With PET-OMAD-S (machine-learned potential), we obtain for HfCuGaAl (Pmmm) a bulk modulus B of 113 GPa. With PET-OMAD-S (machine-learned potential), we obtain for La3AlO (#221) a bulk modulus B of 63 GPa. Calculations on ScAsO4 (#60) with SevenNet-0 (machine-learned potential) yield a bulk modulus B of 141 GPa. Calculations on Gd3YIr6Ga2 (#160) with SevenNet-l3i5 (machine-learned potential) yield a bulk modulus B of 166 GPa.